First-principles data

According to DD-PBE0 on HSE06 geometries, Hg on Si's site in β-Si3N4 in P63/m (charge +1, spin 3/2, about C1 symmetry, nucleus: Hg with 4 N at 2.04 to 2.15 Å, part of the defect, 2.13 Å from the atom with the most spin) (remark: the ground state is unsure; the isotropic part lacks core polarization) has an A_iso(¹⁹⁹Hg) of -478 MHz and an anisotropic ¹⁹⁹Hg hyperfine constant b (A∥ = a + 2b) of 18.6 MHz.